Computed values

## BiTeSe4 (P-1), sheet, 3 layers
DFT (LDA) results
work function: 5.98 eV

## Rb$_{2}$TiF$_{5}$ (010) surface (Immm), 12.6 Å film
r²SCAN+D3(BJ)-ATM results
work function: 2.43 eV

## TiTaFeCo (F-43m), (110) surface, 4.2 Å film
DFT-PBEsol results
work function: 4.35 eV

## CaPdIn$_{2}$ (001) surface (Cmcm), 3.9 Å film
r²SCAN+SOC results
work function: 3.69 eV

## Zr$_{2}$Ni$_{2}$Ag (101) surface (P4/mbm), 8.9 Å film
DFT (LDA) results
work function: 3.81 eV

## Hf$_{2}$Co$_{2}$In, film with its surfaces parallel to the (100) planes, about 7 Å thick (on the ordered crystal's own axes), with Ni for the outermost Co
DFT (r2SCAN) results
work function: 3.88 eV

## SbP (R3m), atomically thin sheet, 3 layers
HSE06+D3(BJ) results
remark: doubtful
work function: 3.79 eV

## TiCoP (001) surface (Pnma), 13.5 Å film
OFR2 results
work function: 3.66 eV